ThSbTe (space group P4/nmm) by anisotropic Eliashberg theory in r²SCAN => superconducting temperature by anisotropic Eliashberg theory in r2SCAN 0.1 K
9R-BaGeO3 (space group R-3m) by HSE => computed band gap 3.76 eV
GaCo (space group P21) by r²SCAN+DMFT at 600 K with a fixed double counting => resistivity's change with a tenth of the assumed scattering rate 63 %
(001) InCd2AgS4 surface (space group Cm) by r²SCAN+rVV10 (remark: may be polar) => surface energy 0.63 J/m2
MgCl2O8 (space group P21/c) by DD-RSH-CAM => computed band gap 11.46 eV
ordered Mg0.75Zn0.25S (space group P-43m) by r²SCAN => bulk modulus 64 GPa
InNb2C MAX phase (space group P63/mmc) by phonons alone in r²SCAN, at 300 K => mean free path of electrons at 300 K in r2SCAN 6.6 nm
VSiO3 (space group C2/c) by r²SCAN+U => density 4.01 g/cm³, energy above competing phases 19 meV/atom
Cs2Sb4O11 (space group C2/m), (001) surface by r²SCAN => surface energy 0.76 J/m2
ordered AgIn0.5Ga0.5Te2 (space group I-4) by HSEsol => volume 31.2 Å³/atom
Sn2Ca5As6 (space group Pbam) by Meep, on r²SCAN with the gap of HSE06 => wire-grid extinction ratio at 248 nm 33.5 dB, wire-grid transmittance at 248 nm 45 %
Pd6MnMg2 (space group P42/mnm) by r²SCAN => shear modulus 47 GPa, Young's modulus 126 GPa
Al4CdAs4Se (space group Imm2) by G0W0 with spin-orbit coupling => computed band gap 2.59 eV
Pb3CuCa5 (space group P63/mcm) by r²SCAN, for the best-conducting or the mean polarisation (remark: above a zero of ε1 at 0.95 eV that is too damped to count) => energy of the lowest plasmon for the best-conducting or the mean polarisation 11.31 eV
chalcopyrite SnMgAs2 by Boltzmann equation in r²SCAN => share of the lattice thermal conductivity that is tunnelling between modes at 300 K by the Boltzmann equation in r2SCAN 0.86 %, ratio of the lattice thermal conductivity in r2SCAN at 300 K in the best direction to that in the worst 1.06, lattice thermal conductivity in r2SCAN at 300 K in the worst direction 13.71 W/(m K), mean width of the phonons, as a share of their frequency, in r2SCAN at 300 K 0.7 %, mean lattice thermal conductivity at 300 K by the Boltzmann equation in r2SCAN 13.96 W/(m K)
IrSc3Si3 (space group C2/m) by r²SCAN => net moment 0.00 μB/atom
pyrochlore Hf2La2O7 (space group Fd-3m) by HSE06, with a core hole => range of the O 1s binding energies over the sites in HSE06 0.32 eV
Cs2TeS2 (space group Cmc21) by r²SCAN+rVV10 => shear modulus 10 GPa, Young's modulus 26 GPa
Zn3Ni4Ti (space group Pmma) by r²SCAN => shear modulus 66 GPa, Young's modulus 175 GPa
In7ZnBa2 (space group P4mm) by r²SCAN+rVV10 => shear modulus 21 GPa, Young's modulus 55 GPa
Ag5Al2 (space group C2/c) by r²SCAN => density 8.48 g/cm³, energy above competing phases 19 meV/atom, cohesive energy 3.12 eV/atom, states at Fermi level 0.26 per eV per atom
BeAg2SiTe4 (space group I-4) by perturbation theory (r²SCAN) => electronic permittivity, as AMSET was given it 9.1
Cu6CaGe2 (space group P4/mmm) by anisotropic Eliashberg theory in r²SCAN => superconducting temperature by anisotropic Eliashberg theory in r2SCAN 0.0 K
CrPTe3 (space group C2/m) by r²SCAN+rVV10 => energy of formation -0.17 eV/atom
CdAg2GeTe4 (space group I-4) by r²SCAN for the defects, against the other code's G0W0 band edges => p-type doping limit above G0W0's valence-band top 0.34 eV, n-type doping limit below G0W0's conduction-band bottom -0.16 eV
Ba2Cu6P3 (space group P-6m2) by r²SCAN+rVV10 => bulk modulus 87 GPa
Y3C2 (space group C2/m) by r²SCAN => density 4.70 g/cm³, energy above competing phases 21 meV/atom, cohesive energy 5.94 eV/atom, states at Fermi level 0.03 per eV per atom
Ba7In3O2 (space group Cmmm) by r²SCAN+rVV10 (remark: the magnetic order is undecided) => largest atomic moment 0.16 μB, magnetisation 0.02 T, size of the spin polarisation at Fermi level 33 %
chalcopyrite Ga2AsP (space group I-42d), temperature: 300 by r²SCAN => lattice thermal conductivity along c at 300 K by the Boltzmann equation in r2SCAN 40.17 W/(m K), rise in the lattice thermal conductivity in r2SCAN at 300 K with one isotope of each element 2.55 %; vs experiment: GaP0.5As0.5 (alloy, F-43m): thermal conductivity 0.14 W/(cm K) (polycrystal, 273 K, Te-, Se- or Si-doped, n = 2-4e18 cm-3)
(141) CdNa2S2 surface (space group Ibam) by r²SCAN+rVV10 => surface energy 0.49 J/m2
Bi2CoTi4 (space group I4/mcm) by r²SCAN, for the best-conducting or the mean polarisation (remark: above a zero of ε1 at 0.30 eV that is too damped to count) => energy of the lowest plasmon for the best-conducting or the mean polarisation 16.87 eV
Hf7Ca2O16 (space group R-3) by a fit to the RPA's screening (on r²SCAN's bands) => inverse range of the screening 1.46 Å⁻¹